Relaxed structures from a DFT study of Li on Al's site next to S on N's site in AlN (P63mc)

They can include metastable forms and reference structures, such as a clean host or a free molecule. Learned potentials proposed many of the starting structures, and made any amorphous part.

A periodic cell (Al149LiN149S, charge +1, net moment 2 μB), relaxed in r2SCAN:
300
Lattice="15.5355 0 0 -7.7677 13.4541 0 0 0 14.9367" pbc="T T T"
Al -0.001 1.795 0.002
Al 3.106 1.793 0.001
Al 12.429 1.793 0.001
Al -1.553 4.483 0.003
Al 1.551 4.483 0.003
Al 4.655 4.48 -0.001
Al 7.767 4.484 0.003
Al 10.879 4.48 -0.001
Al -3.101 7.178 0.005
Al -0.001 7.176 0.005
Al 3.1 7.178 0.005
Al 6.215 7.174 0.01
Al 9.319 7.174 0.01
Al -4.654 9.872 0.007
Al -1.551 9.869 0.005
Al 1.55 9.869 0.005
Al 4.653 9.872 0.007
Al 7.767 9.876 0.007
Al -6.214 12.561 0.005
Al -3.106 12.558 0.002
Al -0.001 12.557 0.001
Al 3.104 12.558 0.002
Al 6.213 12.561 0.005
N -0.001 1.794 1.901
N 3.106 1.793 1.899
N 6.214 1.786 1.89
N 9.321 1.786 1.89
N 12.428 1.793 1.899
N -1.554 4.483 1.901
N 1.552 4.483 1.901
N 4.655 4.481 1.892
N 7.767 4.483 1.904
N 10.88 4.481 1.892
N -3.103 7.177 1.901
N -0.001 7.176 1.902
N 3.102 7.177 1.901
N 6.218 7.171 1.918
N 9.316 7.171 1.918
N -4.657 9.868 1.902
N -1.553 9.866 1.902
N 1.552 9.866 1.902
N 4.656 9.868 1.902
N 7.767 9.872 1.901
N -6.215 12.558 1.903
N -3.107 12.555 1.899
N -0.001 12.555 1.899
N 3.106 12.555 1.899
N 6.214 12.558 1.903
Al 1.553 0.898 2.49
Al 4.659 0.895 2.487
Al 7.767 0.894 2.488
Al 10.875 0.895 2.487
Al 13.982 0.898 2.49
Al -0.001 3.586 2.491
Al 3.103 3.584 2.49
Al 6.204 3.576 2.475
Al 9.33 3.576 2.475
Al 12.431 3.583 2.49
Al -1.551 6.276 2.489
Al 1.549 6.276 2.489
Al 4.647 6.27 2.473
Al 7.767 6.265 2.503
Al 10.887 6.27 2.473
Al -3.104 8.97 2.491
Al -0.001 8.97 2.491
Al 3.103 8.97 2.491
Al 6.211 8.98 2.475
Al 9.323 8.98 2.475
Al -4.66 11.664 2.489
Al -1.553 11.66 2.49
Al 1.552 11.66 2.49
Al 4.658 11.664 2.489
Al 7.767 11.667 2.493
N 1.551 0.896 4.389
N 4.654 0.89 4.384
N 7.767 0.894 4.387
N 10.88 0.89 4.384
N 13.983 0.896 4.389
N -0.001 3.586 4.39
N 3.103 3.585 4.39
N 6.191 3.568 4.358
N 9.344 3.568 4.358
N 12.432 3.585 4.39
N -1.551 6.275 4.389
N 1.55 6.275 4.389
N 4.645 6.269 4.374
N 7.767 6.263 4.446
N 10.889 6.269 4.374
N -3.108 8.967 4.392
N -0.001 8.968 4.39
N 3.107 8.967 4.392
N 6.213 8.983 4.376
N 9.321 8.983 4.376
N -4.662 11.662 4.388
N -1.554 11.658 4.389
N 1.553 11.658 4.389
N 4.661 11.662 4.388
N 7.767 11.661 4.394
Al 6.187 7.186 4.892
Al 9.347 7.186 4.892
Al -0.001 1.793 4.978
Al 3.106 1.79 4.976
Al 6.208 1.782 4.979
Al 9.326 1.782 4.979
Al 12.428 1.79 4.976
Al 7.767 4.399 4.961
Al -1.553 4.481 4.978
Al 1.551 4.481 4.978
Al 4.659 4.473 4.974
Al 10.875 4.473 4.974
Al -3.098 7.174 4.973
Al -0.001 7.175 4.975
Al 3.097 7.174 4.973
Al -4.654 9.874 4.973
Al -1.552 9.867 4.979
Al 1.551 9.867 4.979
Al 4.653 9.874 4.973
Al 7.767 9.873 4.976
Al -6.214 12.56 4.978
Al -3.107 12.556 4.975
Al -0.001 12.555 4.978
Al 3.105 12.556 4.975
Al 6.212 12.56 4.978
N 7.767 4.304 6.789
Li 7.767 6.181 6.802
N 6.006 7.303 6.799
N 9.528 7.303 6.799
N -0.001 1.793 6.878
N 3.102 1.789 6.878
N 6.194 1.758 6.876
N 9.34 1.758 6.876
N 12.432 1.789 6.878
N -1.554 4.481 6.88
N 1.552 4.481 6.88
N 4.66 4.477 6.88
N 10.875 4.477 6.88
N -3.09 7.177 6.876
N -0.001 7.177 6.875
N 3.089 7.177 6.876
N -4.648 9.884 6.876
N -1.553 9.865 6.879
N 1.551 9.865 6.879
N 4.647 9.884 6.876
N 7.767 9.873 6.888
N -0.001 12.549 6.877
N -6.215 12.559 6.88
N -3.108 12.55 6.875
N 3.107 12.55 6.875
N 6.213 12.559 6.88
Al 6.231 3.563 7.443
Al 9.303 3.563 7.443
Al 1.55 0.9 7.468
Al 4.652 0.886 7.466
Al 7.767 0.892 7.457
Al 10.882 0.886 7.466
Al 13.984 0.9 7.468
Al -0.001 3.583 7.468
Al 3.104 3.577 7.467
Al 12.431 3.577 7.467
Al 4.604 6.244 7.489
Al 10.93 6.244 7.489
Al -1.54 6.271 7.467
Al 1.538 6.271 7.467
Al -3.101 8.973 7.469
Al -0.001 8.97 7.467
Al 3.099 8.973 7.469
Al 6.201 9.04 7.495
Al 9.333 9.04 7.495
Al -4.656 11.678 7.469
Al -1.553 11.66 7.465
Al 1.552 11.66 7.465
Al 4.655 11.678 7.469
Al 7.767 11.68 7.473
S 7.767 6.327 9.07
N 1.55 0.9 9.368
N 4.646 0.886 9.367
N 7.767 0.891 9.366
N 10.888 0.886 9.367
N 13.984 0.9 9.368
N 6.186 3.546 9.364
N 9.348 3.546 9.364
N -0.001 3.586 9.368
N 3.102 3.587 9.369
N 12.432 3.587 9.369
N -1.538 6.275 9.366
N 1.537 6.275 9.366
N 4.606 6.28 9.381
N 10.928 6.28 9.381
N -3.103 8.973 9.373
N -0.001 8.969 9.369
N 3.102 8.973 9.373
N 6.184 9.033 9.385
N 9.35 9.033 9.385
N -4.656 11.681 9.368
N -1.555 11.66 9.368
N 1.554 11.66 9.368
N 4.655 11.681 9.368
N 7.767 11.67 9.373
Al -0.001 1.796 9.96
Al 3.102 1.792 9.958
Al 6.196 1.758 9.954
Al 9.338 1.758 9.954
Al 12.432 1.792 9.958
Al 7.767 4.273 9.986
Al -1.55 4.481 9.959
Al 1.548 4.481 9.959
Al 4.652 4.473 9.966
Al 10.882 4.473 9.966
Al -3.058 7.182 9.97
Al -0.001 7.178 9.963
Al 3.057 7.182 9.97
Al 6.012 7.303 10.026
Al 9.522 7.303 10.026
Al -4.627 9.914 9.973
Al -1.546 9.872 9.96
Al 1.545 9.872 9.96
Al 4.626 9.914 9.973
Al 7.767 9.892 9.983
Al -6.214 12.568 9.962
Al -3.103 12.561 9.962
Al -0.001 12.553 9.956
Al 3.102 12.561 9.962
Al 6.212 12.568 9.962
N -0.001 1.795 11.859
N 3.106 1.794 11.858
N 6.213 1.791 11.856
N 9.322 1.791 11.856
N 12.428 1.794 11.858
N -1.553 4.487 11.858
N 1.552 4.487 11.858
N 4.659 4.487 11.864
N 7.767 4.479 11.851
N 10.875 4.487 11.864
N -3.102 7.179 11.866
N -0.001 7.178 11.861
N 3.1 7.179 11.866
N 6.197 7.19 11.875
N 9.337 7.19 11.875
N -4.656 9.873 11.869
N -1.552 9.868 11.859
N 1.551 9.868 11.859
N 4.654 9.873 11.869
N 7.767 9.87 11.876
N -6.214 12.559 11.861
N -3.106 12.558 11.86
N -0.001 12.556 11.855
N 3.104 12.558 11.86
N 6.212 12.559 11.861
Al 4.657 0.896 12.45
Al 7.767 0.893 12.446
Al 10.877 0.896 12.45
Al -0.001 3.587 12.45
Al 3.101 3.585 12.449
Al 12.433 3.585 12.449
Al 7.767 6.282 12.438
Al 1.552 0.9 12.451
Al 13.982 0.9 12.451
Al 6.203 3.58 12.457
Al 9.331 3.58 12.457
Al -1.548 6.277 12.455
Al 1.546 6.277 12.455
Al 4.642 6.273 12.47
Al 10.892 6.273 12.47
Al -3.1 8.974 12.457
Al -0.001 8.971 12.452
Al 3.099 8.974 12.457
Al 6.208 8.991 12.476
Al 9.326 8.991 12.476
Al -4.659 11.67 12.457
Al -1.552 11.662 12.451
Al 1.551 11.662 12.451
Al 4.657 11.67 12.457
Al 7.767 11.673 12.456
N 1.552 0.898 14.348
N 4.658 0.897 14.346
N 7.767 0.895 14.342
N 10.876 0.897 14.346
N 13.982 0.898 14.348
N -0.001 3.588 14.348
N 3.104 3.587 14.345
N 6.214 3.588 14.349
N 9.32 3.588 14.349
N 12.43 3.587 14.345
N 7.767 6.28 14.339
N -1.554 11.66 14.348
N 1.553 11.66 14.348
N -1.553 6.278 14.351
N 1.552 6.278 14.351
N 4.659 6.28 14.36
N 10.875 6.28 14.36
N -3.106 8.971 14.352
N -0.001 8.969 14.35
N 3.105 8.971 14.352
N 6.213 8.971 14.365
N 9.322 8.971 14.365
N -4.662 11.663 14.353
N 4.66 11.663 14.353
N 7.767 11.664 14.352
Al 6.214 1.787 14.934
Al 9.32 1.787 14.934

A periodic cell (Al149LiN149S, net moment 1 μB), relaxed in r2SCAN:
300
Lattice="15.5355 0 0 -7.7677 13.4541 0 0 0 14.9367" pbc="T T T"
Al -0.001 1.795 0.001
Al 3.103 1.792 0.004
Al 6.21 1.783 0.012
Al 9.321 1.784 0.008
Al 12.43 1.793 0.002
Al 1.549 4.483 0.004
Al 4.649 4.479 0.016
Al 7.763 4.474 0.011
Al 10.88 4.475 0.001
Al -0.002 7.176 0.001
Al 3.095 7.179 0.012
Al 6.202 7.178 0.011
Al 1.549 9.867 0.004
Al 4.651 9.872 0.008
Al 7.762 9.877 0.001
Al -3.109 12.556 0.001
Al -0.002 12.554 0.004
Al 3.105 12.557 0.005
Al 6.213 12.56 0.002
N 0 1.795 1.9
N 3.106 1.794 1.903
N 6.213 1.789 1.906
N 9.32 1.788 1.903
N 12.428 1.794 1.9
N -1.553 4.484 1.897
N 1.552 4.485 1.903
N 4.655 4.482 1.908
N 7.766 4.484 1.91
N 10.878 4.483 1.894
N -3.104 7.177 1.888
N -0.001 7.177 1.899
N 3.101 7.178 1.906
N 6.212 7.176 1.91
N 9.32 7.176 1.89
N -4.658 9.87 1.888
N -1.553 9.868 1.896
N 1.552 9.867 1.902
N 4.655 9.87 1.903
N 7.767 9.872 1.894
N -6.215 12.559 1.897
N -3.107 12.558 1.899
N -0.001 12.556 1.902
N 3.105 12.557 1.903
N 6.213 12.558 1.9
Al 1.552 0.897 2.492
Al 4.657 0.894 2.493
Al 7.767 0.893 2.494
Al 10.877 0.896 2.492
Al 13.982 0.898 2.491
Al -0.002 3.588 2.492
Al 3.102 3.586 2.497
Al 6.208 3.583 2.488
Al 9.328 3.583 2.482
Al 12.432 3.587 2.49
Al -1.553 6.278 2.487
Al 1.549 6.278 2.493
Al 4.652 6.277 2.488
Al 7.77 6.281 2.492
Al 10.881 6.278 2.474
Al -3.106 8.971 2.483
Al -0.002 8.97 2.49
Al 3.103 8.972 2.494
Al 6.212 8.979 2.482
Al 9.323 8.977 2.474
Al -4.662 11.662 2.487
Al -1.555 11.659 2.49
Al 1.552 11.66 2.492
Al 4.66 11.664 2.492
Al 7.768 11.665 2.49
N 1.553 0.898 4.391
N 4.659 0.898 4.391
N 7.768 0.897 4.391
N 10.877 0.896 4.389
N 13.983 0.898 4.389
N 0 3.588 4.391
N 3.106 3.588 4.396
N 6.208 3.583 4.384
N 9.33 3.582 4.376
N 12.431 3.588 4.386
N -1.55 6.278 4.383
N 1.552 6.278 4.391
N 4.652 6.277 4.384
N 7.773 6.283 4.407
N 10.889 6.276 4.364
N -3.105 8.971 4.378
N 0 8.971 4.388
N 3.106 8.971 4.391
N 6.212 8.982 4.376
N 9.325 8.985 4.364
N -4.66 11.665 4.383
N -1.553 11.661 4.388
N 1.553 11.661 4.39
N 4.661 11.664 4.389
N 7.768 11.664 4.386
Al 7.772 4.461 4.942
Al 6.195 7.193 4.942
Al 9.36 7.199 4.942
Al 0 1.795 4.981
Al 3.106 1.793 4.983
Al 6.213 1.789 4.98
Al 9.325 1.79 4.978
Al 12.43 1.796 4.98
Al -1.554 4.487 4.981
Al 1.551 4.485 4.983
Al 4.659 4.485 4.981
Al 10.879 4.488 4.976
Al -3.101 7.178 4.975
Al -0.002 7.177 4.978
Al 3.102 7.178 4.98
Al -4.656 9.872 4.975
Al -1.555 9.867 4.978
Al 1.551 9.868 4.98
Al 4.659 9.873 4.978
Al 7.772 9.87 4.976
Al -6.213 12.557 4.981
Al -3.107 12.556 4.978
Al -0.001 12.556 4.98
Al 3.107 12.558 4.979
Al 6.216 12.559 4.98
N 7.773 4.465 6.841
N 6.199 7.191 6.841
N 9.366 7.202 6.824
N 0.001 1.795 6.879
N 3.108 1.797 6.882
N 6.216 1.794 6.879
N 9.322 1.789 6.877
N 12.429 1.794 6.877
N -1.553 4.486 6.88
N 1.556 4.486 6.882
N 4.667 4.489 6.886
N 10.872 4.481 6.869
N -3.092 7.184 6.863
N 0.005 7.179 6.874
N 3.107 7.179 6.879
N -4.647 9.877 6.863
N -1.549 9.87 6.876
N 1.553 9.868 6.879
N 4.656 9.871 6.877
N 7.763 9.867 6.869
N -6.214 12.558 6.88
N -3.103 12.561 6.874
N 0.001 12.557 6.879
N 3.105 12.557 6.876
N 6.214 12.559 6.877
Al 7.795 6.295 7.195
Al 1.553 0.897 7.47
Al 4.66 0.896 7.466
Al 7.77 0.894 7.468
Al 10.879 0.895 7.465
Al 13.983 0.898 7.469
Al -0.001 3.589 7.47
Al 3.108 3.589 7.472
Al 6.219 3.585 7.465
Al 9.331 3.582 7.465
Al 12.427 3.59 7.475
Al -1.551 6.283 7.471
Al 1.551 6.28 7.466
Al 4.66 6.285 7.465
Al 10.895 6.282 7.5
Al -3.106 8.971 7.467
Al -0.001 8.97 7.467
Al 3.105 8.974 7.468
Al 6.214 8.982 7.465
Al 9.333 8.987 7.501
Al -4.657 11.662 7.471
Al -1.554 11.66 7.467
Al 1.553 11.661 7.467
Al 4.661 11.666 7.465
Al 7.768 11.659 7.475
N 11.034 6.207 9.341
N 9.338 9.144 9.341
N 1.553 0.903 9.369
N 4.656 0.896 9.366
N 7.769 0.889 9.373
N 10.886 0.881 9.365
N 13.984 0.899 9.368
N 6.198 3.548 9.373
N 9.344 3.532 9.371
N 0.005 3.586 9.369
N 3.11 3.591 9.373
N 12.443 3.559 9.372
N -1.507 6.278 9.367
N 1.549 6.276 9.366
N 4.617 6.286 9.373
S 7.887 6.348 9.445
N -3.096 8.976 9.369
N 0.004 8.973 9.369
N 3.1 8.975 9.373
N 6.177 9.018 9.371
N -4.639 11.702 9.367
N -1.549 11.663 9.369
N 1.553 11.661 9.369
N 4.652 11.679 9.365
N 7.75 11.689 9.372
Al -1.554 4.485 9.949
Al 10.894 4.493 9.948
Al -3.073 7.163 9.941
Al -4.655 9.904 9.941
Al 7.784 9.88 9.948
Al -6.215 12.558 9.949
Al -0.001 1.794 9.956
Al 3.104 1.793 9.957
Al 6.199 1.758 9.962
Al 9.344 1.753 9.961
Al 12.435 1.786 9.958
Al 7.777 4.249 10.049
Al 1.551 4.484 9.957
Al 4.659 4.485 9.967
Al 0.009 7.18 9.959
Al 3.068 7.181 9.962
Al 6.014 7.302 10.049
Li 9.711 7.401 9.961
Al -1.553 9.868 9.955
Al 1.547 9.872 9.96
Al 4.636 9.907 9.961
Al -3.1 12.564 9.959
Al 0 12.55 9.96
Al 3.104 12.556 9.96
Al 6.209 12.568 9.958
N -0.001 1.794 11.859
N 3.107 1.793 11.859
N 6.209 1.784 11.864
N 9.322 1.782 11.864
N 12.427 1.785 11.861
N 7.756 4.435 11.911
N -1.553 4.484 11.856
N 1.552 4.486 11.859
N 4.659 4.485 11.87
N 10.874 4.464 11.863
N -3.092 7.178 11.858
N 0.005 7.18 11.861
N 3.095 7.178 11.864
N 6.164 7.192 11.911
N -4.652 9.88 11.858
N -1.55 9.869 11.858
N 1.551 9.869 11.86
N 4.65 9.874 11.864
N 7.749 9.877 11.863
N -6.215 12.559 11.856
N -3.102 12.561 11.861
N 0 12.555 11.86
N 3.102 12.555 11.861
N 6.205 12.562 11.861
N 9.317 7.174 12.102
Al 1.551 0.897 12.445
Al 13.982 0.898 12.449
Al -0.002 3.587 12.445
Al 12.435 3.577 12.442
Al 10.927 6.244 12.44
Al -1.545 6.278 12.443
Al -3.105 8.971 12.438
Al -0.002 8.971 12.448
Al 9.317 9.033 12.44
Al -4.658 11.67 12.443
Al -1.554 11.659 12.448
Al 7.761 11.673 12.442
Al 4.654 0.892 12.454
Al 7.766 0.889 12.453
Al 10.878 0.891 12.454
Al 3.099 3.584 12.45
Al 6.189 3.562 12.483
Al 9.337 3.568 12.476
Al 7.713 6.248 12.453
Al 1.545 6.277 12.454
Al 4.625 6.271 12.483
Al 3.099 8.973 12.453
Al 6.204 8.994 12.476
Al 1.551 11.66 12.451
Al 4.656 11.667 12.453
N 1.552 0.898 14.346
N 13.982 0.898 14.349
N 0 3.587 14.346
N 12.431 3.584 14.344
N -1.551 6.277 14.344
N 10.879 6.273 14.348
N -3.106 8.971 14.341
N -0.001 8.97 14.348
N 9.318 8.977 14.348
N -4.662 11.665 14.344
N -1.555 11.661 14.348
N 7.765 11.666 14.344
N 4.657 0.896 14.352
N 7.765 0.895 14.352
N 10.875 0.895 14.352
N 3.102 3.586 14.35
N 6.203 3.58 14.371
N 9.322 3.581 14.366
N 1.55 6.277 14.352
N 4.647 6.274 14.371
N 7.75 6.269 14.357
N 3.103 8.969 14.352
N 6.207 8.975 14.366
N 1.552 11.66 14.351
N 4.658 11.663 14.352
Al -1.553 4.484 14.935
Al -3.099 7.181 14.929
Al 9.317 7.174 14.921
Al -4.653 9.872 14.929
Al -1.554 9.867 14.934
Al -6.216 12.56 14.935

A periodic cell (Al149LiN149S, charge -1), relaxed in r2SCAN:
300
Lattice="15.5355 0 0 -7.7677 13.4541 0 0 0 14.9367" pbc="T T T"
Al 0 1.795 0.001
Al 3.104 1.793 0.003
Al 6.211 1.786 0.008
Al 9.321 1.789 0.005
Al 12.43 1.793 0.001
Al 1.55 4.484 0.003
Al 4.652 4.48 0.011
Al 7.763 4.483 0.006
Al 10.886 4.48 0.003
Al -0.002 7.176 0.001
Al 3.097 7.178 0.008
Al 6.209 7.174 0.006
Al 1.55 9.867 0.003
Al 4.655 9.87 0.005
Al 7.769 9.879 0.003
Al -3.109 12.557 0.001
Al -0.002 12.555 0.003
Al 3.105 12.557 0.005
Al 6.214 12.561 0.001
N 0 1.795 1.902
N 3.105 1.794 1.904
N 6.212 1.787 1.904
N 9.32 1.785 1.901
N 12.429 1.792 1.902
N -1.552 4.484 1.898
N 1.552 4.484 1.904
N 4.653 4.481 1.905
N 7.765 4.478 1.91
N 10.88 4.474 1.898
N -3.095 7.181 1.894
N 0.002 7.177 1.9
N 3.1 7.179 1.904
N 6.207 7.178 1.91
N 9.32 7.176 1.87
N -4.651 9.875 1.894
N -1.55 9.87 1.897
N 1.552 9.868 1.902
N 4.651 9.872 1.901
N 7.761 9.878 1.898
N -6.215 12.561 1.898
N -3.106 12.559 1.901
N 0 12.556 1.902
N 3.105 12.557 1.903
N 6.212 12.56 1.901
Al 1.552 0.896 2.493
Al 4.658 0.894 2.493
Al 7.767 0.894 2.493
Al 10.876 0.896 2.492
Al 13.982 0.898 2.492
Al -0.003 3.588 2.493
Al 3.102 3.586 2.496
Al 6.208 3.583 2.483
Al 9.328 3.582 2.477
Al 12.431 3.587 2.49
Al -1.553 6.279 2.488
Al 1.549 6.279 2.493
Al 4.652 6.277 2.483
Al 7.775 6.284 2.471
Al 10.878 6.28 2.453
Al -3.105 8.972 2.483
Al -0.002 8.97 2.49
Al 3.103 8.972 2.493
Al 6.212 8.98 2.477
Al 9.323 8.973 2.453
Al -4.661 11.662 2.488
Al -1.555 11.659 2.49
Al 1.552 11.66 2.492
Al 4.66 11.663 2.492
Al 7.768 11.664 2.49
N 10.889 6.275 4.349
N 9.324 8.985 4.349
N 1.552 0.898 4.392
N 4.658 0.896 4.392
N 7.767 0.896 4.391
N 10.877 0.895 4.39
N 13.982 0.898 4.391
N 0 3.588 4.392
N 3.104 3.587 4.395
N 6.202 3.579 4.377
N 9.33 3.577 4.369
N 12.433 3.586 4.387
N -1.548 6.276 4.384
N 1.551 6.278 4.392
N 4.647 6.274 4.377
N 7.77 6.281 4.392
N -3.104 8.972 4.376
N 0 8.97 4.389
N 3.105 8.971 4.391
N 6.208 8.984 4.369
N -4.661 11.667 4.384
N -1.554 11.661 4.389
N 1.552 11.661 4.391
N 4.66 11.664 4.39
N 7.768 11.666 4.387
Al 7.771 4.458 4.927
Al 6.192 7.193 4.927
Al 9.358 7.198 4.925
Al -0.001 1.794 4.983
Al 3.105 1.792 4.984
Al 6.212 1.789 4.979
Al 9.324 1.791 4.978
Al 12.429 1.797 4.982
Al -1.556 4.487 4.984
Al 1.55 4.485 4.984
Al 4.659 4.485 4.979
Al 10.877 4.49 4.969
Al -3.105 7.177 4.97
Al -0.004 7.176 4.981
Al 3.101 7.177 4.979
Al -4.659 9.869 4.97
Al -1.557 9.865 4.98
Al 1.55 9.867 4.982
Al 4.659 9.872 4.978
Al 7.773 9.867 4.969
Al -6.214 12.556 4.984
Al -3.109 12.555 4.981
Al -0.002 12.556 4.982
Al 3.107 12.558 4.98
Al 6.216 12.558 4.982
N 7.769 4.456 6.819
N 6.189 7.193 6.819
N 9.361 7.2 6.8
N 0 1.795 6.881
N 3.107 1.795 6.883
N 6.214 1.791 6.879
N 9.321 1.787 6.876
N 12.428 1.794 6.879
N -1.555 4.486 6.882
N 1.554 4.485 6.883
N 4.665 4.488 6.884
N 10.869 4.481 6.859
N -3.095 7.183 6.855
N 0.002 7.178 6.877
N 3.104 7.178 6.879
N -4.649 9.874 6.855
N -1.55 9.869 6.877
N 1.552 9.868 6.88
N 4.654 9.871 6.876
N 7.761 9.864 6.859
N -6.215 12.556 6.882
N -3.105 12.559 6.877
N -0.001 12.556 6.88
N 3.105 12.557 6.877
N 6.214 12.558 6.879
Al 7.787 6.291 7.171
Al 1.552 0.894 7.473
Al 4.659 0.893 7.469
Al 7.769 0.895 7.469
Al 10.878 0.896 7.467
Al 13.981 0.897 7.473
Al -0.005 3.589 7.473
Al 3.108 3.589 7.474
Al 6.221 3.586 7.463
Al 9.328 3.587 7.461
Al 12.419 3.595 7.478
Al -1.56 6.284 7.475
Al 1.548 6.28 7.469
Al 4.662 6.287 7.463
Al 10.884 6.286 7.502
Al -3.112 8.967 7.468
Al -0.004 8.969 7.47
Al 3.105 8.973 7.469
Al 6.216 8.977 7.461
Al 9.331 8.975 7.502
Al -4.66 11.653 7.475
Al -1.556 11.658 7.47
Al 1.552 11.661 7.469
Al 4.661 11.665 7.467
Al 7.768 11.65 7.478
N 11.022 6.212 9.327
N 9.336 9.132 9.327
N 1.552 0.901 9.371
N 4.655 0.893 9.368
N 7.768 0.888 9.374
N 10.884 0.881 9.367
N 13.982 0.898 9.371
N 6.198 3.546 9.37
N 9.342 3.534 9.366
N 0.002 3.586 9.371
N 3.109 3.59 9.374
N 12.438 3.562 9.373
N -1.514 6.28 9.369
N 1.547 6.277 9.368
N 4.615 6.286 9.371
S 7.875 6.342 9.384
N -3.098 8.976 9.367
N 0.003 8.973 9.371
N 3.099 8.975 9.374
N 6.177 9.016 9.366
N -4.641 11.695 9.369
N -1.55 11.662 9.371
N 1.553 11.661 9.37
N 4.651 11.678 9.367
N 7.749 11.683 9.373
Al -3.096 7.16 9.948
Al -4.669 9.885 9.948
Al -0.002 1.794 9.958
Al 3.104 1.792 9.959
Al 6.199 1.761 9.963
Al 9.342 1.76 9.963
Al 12.432 1.79 9.961
Al 7.777 4.268 10.046
Al -1.56 4.488 9.952
Al 1.549 4.484 9.958
Al 4.662 4.486 9.966
Al 10.886 4.511 9.956
Al 0.002 7.179 9.962
Al 3.07 7.181 9.963
Al 6.03 7.294 10.046
Al -1.559 9.864 9.958
Al 1.546 9.87 9.962
Al 4.641 9.903 9.963
Al 7.796 9.864 9.956
Al -6.215 12.551 9.952
Al -3.104 12.559 9.962
Al -0.001 12.55 9.962
Al 3.104 12.556 9.962
Al 6.212 12.564 9.961
Li 9.657 7.37 10.119
N -0.001 1.794 11.86
N 3.107 1.794 11.86
N 6.21 1.787 11.865
N 9.322 1.785 11.865
N 12.428 1.788 11.863
N 7.76 4.445 11.906
N -1.552 4.484 11.858
N 1.553 4.486 11.86
N 4.659 4.485 11.868
N 10.875 4.473 11.869
N -3.095 7.176 11.863
N 0.004 7.178 11.863
N 3.098 7.177 11.865
N 6.175 7.19 11.906
N -4.655 9.878 11.863
N -1.551 9.869 11.861
N 1.551 9.868 11.862
N 4.652 9.873 11.865
N 7.757 9.873 11.869
N -6.215 12.56 11.858
N -3.103 12.561 11.863
N 0 12.555 11.862
N 3.103 12.556 11.863
N 6.208 12.561 11.863
N 9.332 7.183 12.07
Al 1.551 0.895 12.446
Al -0.004 3.588 12.446
Al 3.102 3.586 12.449
Al 12.427 3.588 12.443
Al -1.556 6.28 12.445
Al 7.787 6.29 12.444
Al -3.115 8.966 12.44
Al -0.004 8.97 12.449
Al -4.661 11.658 12.445
Al -1.556 11.658 12.449
Al 7.766 11.66 12.443
Al 4.656 0.892 12.454
Al 7.767 0.893 12.452
Al 10.878 0.894 12.453
Al 13.981 0.898 12.45
Al 6.2 3.575 12.479
Al 9.338 3.581 12.473
Al 1.546 6.278 12.453
Al 4.642 6.274 12.479
Al 10.868 6.283 12.455
Al 3.103 8.972 12.452
Al 6.216 8.989 12.473
Al 9.321 8.963 12.455
Al 1.551 11.66 12.452
Al 4.659 11.666 12.453
N 1.552 0.9 14.348
N 0.001 3.587 14.348
N 3.102 3.586 14.35
N 12.436 3.579 14.347
N -1.544 6.276 14.347
N -3.105 8.972 14.346
N 0.001 8.97 14.35
N -4.659 11.671 14.347
N -1.553 11.662 14.35
N 7.763 11.672 14.347
N 4.658 0.898 14.352
N 7.766 0.894 14.352
N 10.875 0.894 14.352
N 13.982 0.898 14.351
N 6.202 3.578 14.369
N 9.323 3.581 14.367
N 1.552 6.277 14.352
N 4.645 6.275 14.369
N 7.736 6.261 14.367
N 10.905 6.26 14.376
N 3.103 8.97 14.352
N 6.208 8.976 14.367
N 9.319 9.006 14.376
N 1.552 11.661 14.352
N 4.658 11.663 14.352
Al -1.553 4.485 14.934
Al -3.1 7.175 14.933
Al 9.322 7.177 14.863
Al -4.658 9.874 14.933
Al -1.556 9.866 14.934
Al -6.215 12.559 14.934
